Computed values

r2SCAN run on Sc4Al3Sn (No. 25) finished: Bader volume averaged over Sc sites = 13.5 Å3, Bader volume averaged over Al sites = 28.2 Å3, Bader volume averaged over Sn sites = 36.7 Å3
r2SCAN run on La2Zn4GaSi3 (No. 115) finished: Bader volume averaged over La sites = 22.1 Å3, Bader volume averaged over Zn sites = 15.5 Å3, Bader volume averaged over Ga sites = 18.4 Å3, Bader volume averaged over Si sites = 21.3 Å3
r2SCAN run on LaPt2CuZn (No. 119) finished: Bader volume averaged over La sites = 20.4 Å3, Bader volume averaged over Pt sites = 23.5 Å3, Bader volume averaged over Cu sites = 13.8 Å3, Bader volume averaged over Zn sites = 13.5 Å3
r2SCAN+rVV10 run on SeBrCl3 (No. 9) finished: Bader volume averaged over Se sites = 14.6 Å3, Bader volume averaged over Br sites = 34.0 Å3, Bader volume averaged over Cl sites = 29.2 Å3
r2SCAN run on Ti16C5N3 (No. 8) finished: Bader volume averaged over Ti sites = 12.7 Å3, Bader volume averaged over C sites = 14.2 Å3, Bader volume averaged over N sites = 11.7 Å3
r2SCAN run on NaBC4O8 (Cmcm) finished: Bader volume averaged over Na sites = 9.3 Å3, Bader volume averaged over B sites = 1.2 Å3, Bader volume averaged over C sites = 4.2 Å3, Bader volume averaged over O sites = 16.3 Å3
r2SCAN+rVV10 run on C2H6N3O4PS (Cc) finished: Bader volume averaged over C sites = 9.1 Å3, Bader volume averaged over H sites = 2.4 Å3, Bader volume averaged over P sites = 2.9 Å3, Bader volume averaged over O sites = 17.0 Å3, Bader volume averaged over N sites = 15.2 Å3, Bader volume averaged over S sites = 25.0 Å3
r2SCAN run on Y3ONS2 (No. 12) finished: Bader volume averaged over Y sites = 14.1 Å3, Bader volume averaged over O sites = 14.2 Å3, Bader volume averaged over N sites = 18.8 Å3, Bader volume averaged over S sites = 30.2 Å3
r2SCAN run on ScZrNi4In2 (No. 187) finished: Bader volume averaged over Sc sites = 10.9 Å3, Bader volume averaged over Zr sites = 14.3 Å3, Bader volume averaged over Ni sites = 15.9 Å3, Bader volume averaged over In sites = 19.0 Å3
r2SCAN+U run on Li2NiZrO4 (No. 119) finished: Bader volume averaged over Li sites = 2.9 Å3, Bader volume averaged over Ni sites = 8.8 Å3, Bader volume averaged over Zr sites = 9.7 Å3, Bader volume averaged over O sites = 13.1 Å3
r2SCAN+U run on NiNb2Te2O10 (P-1) finished: Bader volume averaged over Ni sites = 9.1 Å3, Bader volume averaged over Nb sites = 9.3 Å3, Bader volume averaged over Te sites = 16.6 Å3, Bader volume averaged over O sites = 13.0 Å3
r2SCAN run on Mg2MnB6 (Pbam) finished: Bader volume averaged over Mg sites = 4.8 Å3, Bader volume averaged over Mn sites = 9.7 Å3, Bader volume averaged over B sites = 10.2 Å3